PBEsol ΔSCF on r2SCAN+rVV10 geometries run on clean Ru(0001), Cl atom (bonded to 3 Ru of the surface; one of 3 alike) of reacted Si2Cl6 (split into ClSi (on Ru), 3 × Cl (on Ru) and Cl2Si (on Ru)), θ = 0.99 nm⁻² (remark: not checked against measurements; other products may be lower) finished: Cl 2p3/2 binding energy shift relative to Cl bonded to Si in gas-phase Si2Cl6 (work function of the adsorbate-free surface added) = -2.23 eV
PBEsol ΔSCF on r2SCAN+rVV10 geometries run on amorphous HfO2 with 6.7 OH per nm², Cl atom (bonded to Zr, and to Hf of the surface; Cl-Zr 2.57 Å, Cl-surface Hf 2.62 Å) of intact adsorbed ZrCl4, coverage 0.84 per nm² (remark: not checked against measurements; one small patch, and a learned potential made the glass; a bond of the surface opens) finished: Cl 2p3/2 binding energy shift relative to Cl bonded to Zr in gas-phase ZrCl4 = -2.65 eV
r2SCAN ΔSCF on r2SCAN+rVV10 geometries run on clean α-Al2O3(0001), Cl atom (bonded to Al, and to Al of the surface) of intact adsorbed AlMe2Cl, θ = 0.73 nm⁻² (remark: not checked against measurements) finished: core-level Cl 2p3/2 binding-energy shift (relative to Cl bonded to Al in gaseous AlMe2Cl) = -0.45 eV, initial-state part of the Cl 2p3/2 shift (relative to Cl bonded to Al in gaseous AlMe2Cl) = 0.64 eV, final-state (screening) part of the Cl 2p3/2 shift (relative to Cl bonded to Al in gaseous AlMe2Cl) = -1.09 eV
HSE06 ΔSCF on r2SCAN+rVV10 geometries run on α-cristobalite SiO2(101) slab with single (Q3) silanols at a coverage of 4.9 nm⁻², Cl atom (bonded to Nb; Cl-Nb 2.26 Å) of intact adsorbed NbCl5, θ = 0.61 nm⁻² (remark: not checked against measurements) finished: Cl 2p3/2 core-electron binding energy shift (ΔCEBE) from Cl attached to Nb by a bond of 2.27 Å in gaseous NbCl5 = -0.79 eV
r2SCAN ΔSCF on r2SCAN+rVV10 geometries run on clean Mo(110), Cl atom (bonded to Si, and to Mo of the surface; one of 4 alike) of intact adsorbed Si2Cl6, θ = 0.89 nm⁻² (remark: not checked against measurements; at best metastable, as a reacted form is lower) finished: Cl 2p3/2 binding energy shift relative to Cl bonded to Si in gas-phase Si2Cl6 (work function of the adsorbate-free surface added) = -1.21 eV, initial-state Cl 2p3/2 chemical shift referenced to Si-bonded Cl in the free Si2Cl6 molecule, after adding the surface's pre-adsorption work function = 1.50 eV, final-state component ΔE_final of the Cl 2p3/2 shift from Cl bonded to Si in Si2Cl6 gas, after addition of the work function of the surface without adsorbate = -2.71 eV
RPBE ΔSCF on r2SCAN+rVV10 geometries run on clean Cu(111), Cl atom (bonded to Mo, and to Cu of the surface; one of 2 alike) of intact adsorbed MoOCl4, θ = 1.14 nm⁻² (remark: not checked against measurements; at best metastable, as a reacted form is lower) finished: Cl 2p3/2 binding energy shift relative to Cl bonded to Mo in gas-phase MoOCl4 (work function of the adsorbate-free surface added) = -2.49 eV
r2SCAN ΔSCF on r2SCAN+rVV10 geometries run on bare Ir(111), Cl atom (bonded to 3 Ir of the surface; one of 2 alike) of the adsorbed product of the step SiH2Cl* → SiH2* + Cl* (earlier: SiH2Cl2 dissociates at its bond to Cl), coverage 0.98 per nm² (remark: not checked against measurements; one H had left the Si atom beforehand, which the equation doesn't show; the product may have lower forms) finished: Cl 2p3/2 binding energy shift relative to Cl bonded to Si in gas-phase SiH2Cl2 (work function of the adsorbate-free surface added) = -2.25 eV, initial-state Cl 2p3/2 chemical shift referenced to Si-bonded Cl in the free SiH2Cl2 molecule, after adding the surface's pre-adsorption work function = 1.62 eV, final-state component ΔE_final of the Cl 2p3/2 shift from Cl bonded to Si in SiH2Cl2 gas, after addition of the work function of the surface without adsorbate = -3.87 eV
PBEsol ΔSCF on r2SCAN+rVV10 geometries run on bare amorphous InGaZnO4, Cl atom (in CH3AlCl; bonded to Al) of reacted AlMe2Cl (split into CH3AlCl (on O) and CH3 (on O)), coverage 0.86 per nm² (remark: not checked against measurements; one small patch, and a learned potential made the glass; other products may be lower) finished: core-level Cl 2p3/2 binding-energy shift (relative to Cl bonded to Al in gaseous AlMe2Cl) = -0.80 eV
HSE06 ΔSCF on r2SCAN+rVV10 geometries run on β-Si3N4(0001) with 6.0 NH2 and 6.0 NH per nm², Cl atom (bonded to Si; Cl-Si 2.28 Å; one of 2 alike) of intact adsorbed Si2Cl6, coverage 0.67 per nm² (remark: not checked against measurements) finished: Cl 2p3/2 binding energy shift relative to Cl bonded to Si in gas-phase Si2Cl6 = -4.18 eV
RPBE ΔSCF on r2SCAN+rVV10 geometries run on pristine RuAl(110), Cl atom (in Cl4W; bonded to W; one of 2 alike) of reacted WCl6 (split into Cl4W (on Al and Ru) and 2 × Cl (on Al and Ru)), θ = 1.00 nm⁻² (remark: not checked against measurements; other products may be lower) finished: Cl 2p3/2 binding energy shift relative to Cl bonded to W in gas-phase WCl6 (work function of the adsorbate-free surface added) = -2.32 eV
PBEsol ΔSCF on r2SCAN+rVV10 geometries run on clean (010) face of orthorhombic NiSi (Pnma, shortest axis b), Cl atom (in Cl2Ge; bonded to Ge) of reacted GeCl4 (split into Cl3Ge (on Ni and Si) and Cl (on Si)), θ = 0.89 nm⁻² (remark: not checked against measurements; the thin slab distorts; the surface is metastable, as it has a lower form; other products may be lower; a charge-transfer final state, so the main line may lie higher) finished: Cl 2p3/2 binding energy shift relative to Cl bonded to Ge in gas-phase GeCl4 (work function of the adsorbate-free surface added) = -3.04 eV
r2SCAN ΔSCF on r2SCAN+rVV10 geometries run on Si(100)-(2×1), with one F on each dimer atom, Cl atom (in AlCl2; bonded to Al; Cl-Al 2.13 Å) of reacted AlCl3 (split into AlCl2F (with F from the slab, on F) and Cl (on Si)), coverage 0.85 per nm² (remark: not checked against measurements; other products may be lower) finished: Cl 2p3/2 binding energy shift relative to Cl bonded to Al in gas-phase AlCl3 = -1.54 eV, Cl 2p3/2 initial-state shift vs. Al-bound Cl in AlCl3(g) = 0.33 eV, final-state contribution to the Cl 2p3/2 core-level shift relative to Cl bonded to Al in gas-phase AlCl3 = -1.87 eV
RPBE ΔSCF on r2SCAN+rVV10 geometries run on bare W(110), Cl atom (in Cl2MoO; bonded to Mo, and to 2 W of the surface) of the adsorbed product of the step MoO2Cl2 → MoOCl2* + O*, coverage 0.88 per nm² (remark: not checked against measurements; the product may have lower forms) finished: Cl 2p3/2 binding energy shift relative to Cl bonded to Mo in gas-phase MoO2Cl2 (work function of the adsorbate-free surface added) = -2.74 eV